Simulation summary

In experiments on HgSe (F-43m), the ionisation energy is 5.8 eV (photoelectric threshold).
Task: estimate the DFT-PBE result for trigonal HgSe(101̄0) surface (P3₂21) (8.7 Å film).
Answer: valence band maximum below the vacuum level 5.56 eV

In the lab, TiO2 (rutile, P42/mnm) shows a mean surface energy of 2.2 J/m² (anhydrous surface).
Q: What does WC give for baddeleyite TiO₂(001) surface (10.0 Å film) (remark: doubtful: it includes the strain energy of another functional's geometry)?
A: The surface energy γ is 0.99 J m⁻².

Task: estimate the DFT-PBEsol result for orthorhombic NbTiO₄ (Cmmm).
Answer: average DOS within approximately ±0.2 eV of the Fermi level 0.591 states/eV per atom

Task: estimate the PBEsol+U result for tetragonal V₂ON (P4/mmm).
Answer: average volume per atom 8.7 Å³/atom